First-principles data

Compound; Space group; Method; Result
PtBi2O6; P312; PET-MAD, harmonic, on a structure that the potential relaxed and DFT didn't; "lowest Γ-point optical phonon frequency from a machine-learned potential (negative if imaginary) 65 cm-1; ω_max(Γ) (MLIP, no LO-TO splitting) 612 cm-1; phonon ω_min over cell-doubling q (ML potential, < 0 if imaginary) 33 cm-1; most negative phonon frequency (MLIP, 0 if no imaginary modes) 0 cm-1; upper limit of the phonon spectrum predicted by an ML potential 631 cm-1; mean phonon frequency ⟨ω⟩ (MLIP) 323 cm-1"
MoYSbO7; P2/c; PET-MAD, harmonic, on a structure that the potential relaxed and DFT didn't; "lowest Γ-point optical phonon frequency from a machine-learned potential (negative if imaginary) 20 cm-1; ω_max(Γ) (MLIP, no LO-TO splitting) 925 cm-1; phonon ω_min over cell-doubling q (ML potential, < 0 if imaginary) 32 cm-1; most negative phonon frequency (MLIP, 0 if no imaginary modes) 0 cm-1; upper limit of the phonon spectrum predicted by an ML potential 947 cm-1; mean phonon frequency ⟨ω⟩ (MLIP) 378 cm-1"
TlSbSeS; P2_1/c; a learned potential, harmonic, on a structure that the potential relaxed and DFT didn't; "lowest Γ-point optical phonon frequency from a machine-learned potential (negative if imaginary) -3 cm-1; ω_max(Γ) (MLIP, no LO-TO splitting) 365 cm-1; phonon ω_min over cell-doubling q (ML potential, < 0 if imaginary) -6 cm-1; upper limit of the phonon spectrum predicted by an ML potential 377 cm-1"
Sn2WO7; P21; PET-MAD, harmonic, on a structure that the potential relaxed and DFT didn't; "lowest Γ-point optical phonon frequency from a machine-learned potential (negative if imaginary) 26 cm-1; ω_max(Γ) (MLIP, no LO-TO splitting) 1006 cm-1; phonon ω_min over cell-doubling q (ML potential, < 0 if imaginary) 11 cm-1; most negative phonon frequency (MLIP, 0 if no imaginary modes) 0 cm-1; upper limit of the phonon spectrum predicted by an ML potential 1015 cm-1; mean phonon frequency ⟨ω⟩ (MLIP) 386 cm-1"
NbSn2SiS6; P1; PET-MAD, harmonic, on a structure that the potential relaxed and DFT didn't; "lowest Γ-point optical phonon frequency from a machine-learned potential (negative if imaginary) 13 cm-1; ω_max(Γ) (MLIP, no LO-TO splitting) 538 cm-1; phonon ω_min over cell-doubling q (ML potential, < 0 if imaginary) 6 cm-1; most negative phonon frequency (MLIP, 0 if no imaginary modes) 0 cm-1; upper limit of the phonon spectrum predicted by an ML potential 561 cm-1; mean phonon frequency ⟨ω⟩ (MLIP) 214 cm-1"
Ga2GeO5; P2/m; PET-MAD, harmonic, on a structure that the potential relaxed and DFT didn't; "lowest Γ-point optical phonon frequency from a machine-learned potential (negative if imaginary) 75 cm-1; ω_max(Γ) (MLIP, no LO-TO splitting) 822 cm-1; phonon ω_min over cell-doubling q (ML potential, < 0 if imaginary) 44 cm-1; most negative phonon frequency (MLIP, 0 if no imaginary modes) 0 cm-1; upper limit of the phonon spectrum predicted by an ML potential 838 cm-1; mean phonon frequency ⟨ω⟩ (MLIP) 409 cm-1"
ZnCoPF; Cmc2_1; PET-OMat, harmonic, on a structure that the potential relaxed and DFT didn't; "lowest Γ-point optical phonon frequency from a machine-learned potential (negative if imaginary) -43 cm-1; ω_max(Γ) (MLIP, no LO-TO splitting) 473 cm-1; phonon ω_min over cell-doubling q (ML potential, < 0 if imaginary) -51 cm-1; most negative phonon frequency (MLIP, 0 if no imaginary modes) -51 cm-1; upper limit of the phonon spectrum predicted by an ML potential 486 cm-1"
ScAg3GaBi3; P3m1; PET-MAD, harmonic, on a structure that the potential relaxed and DFT didn't; "lowest Γ-point optical phonon frequency from a machine-learned potential (negative if imaginary) -8 cm-1; ω_max(Γ) (MLIP, no LO-TO splitting) 247 cm-1; phonon ω_min over cell-doubling q (ML potential, < 0 if imaginary) -30 cm-1; most negative phonon frequency (MLIP, 0 if no imaginary modes) -30 cm-1; upper limit of the phonon spectrum predicted by an ML potential 247 cm-1"
RuLaSiO5; C2/c; PET-OMat, harmonic, on a structure that the potential relaxed and DFT didn't; "lowest Γ-point optical phonon frequency from a machine-learned potential (negative if imaginary) 38 cm-1; ω_max(Γ) (MLIP, no LO-TO splitting) 894 cm-1; phonon ω_min over cell-doubling q (ML potential, < 0 if imaginary) 37 cm-1; most negative phonon frequency (MLIP, 0 if no imaginary modes) 0 cm-1; upper limit of the phonon spectrum predicted by an ML potential 904 cm-1; mean phonon frequency ⟨ω⟩ (MLIP) 392 cm-1"
RuCrTe3; Pmn2_1; PET-OMat, harmonic, on a structure that the potential relaxed and DFT didn't; "lowest Γ-point optical phonon frequency from a machine-learned potential (negative if imaginary) 12 cm-1; ω_max(Γ) (MLIP, no LO-TO splitting) 221 cm-1; phonon ω_min over cell-doubling q (ML potential, < 0 if imaginary) 5 cm-1; most negative phonon frequency (MLIP, 0 if no imaginary modes) 0 cm-1; upper limit of the phonon spectrum predicted by an ML potential 226 cm-1; mean phonon frequency ⟨ω⟩ (MLIP) 140 cm-1"
CoHf2SrP4; C2/m; PET-OMat, harmonic, on a structure that the potential relaxed and DFT didn't; "lowest Γ-point optical phonon frequency from a machine-learned potential (negative if imaginary) 38 cm-1; ω_max(Γ) (MLIP, no LO-TO splitting) 403 cm-1; phonon ω_min over cell-doubling q (ML potential, < 0 if imaginary) 22 cm-1; most negative phonon frequency (MLIP, 0 if no imaginary modes) 0 cm-1; upper limit of the phonon spectrum predicted by an ML potential 406 cm-1; mean phonon frequency ⟨ω⟩ (MLIP) 206 cm-1"
Ga3CuO5; P2_1/m; PET-MAD, harmonic, on a structure that the potential relaxed and DFT didn't; "lowest Γ-point optical phonon frequency from a machine-learned potential (negative if imaginary) 27 cm-1; ω_max(Γ) (MLIP, no LO-TO splitting) 773 cm-1; phonon ω_min over cell-doubling q (ML potential, < 0 if imaginary) 13 cm-1; most negative phonon frequency (MLIP, 0 if no imaginary modes) 0 cm-1; upper limit of the phonon spectrum predicted by an ML potential 795 cm-1; mean phonon frequency ⟨ω⟩ (MLIP) 369 cm-1"